Simulation summary

r2SCAN run on In2Al3NSb4 [R3m] finished: formation enthalpy = 0.0 eV atom⁻¹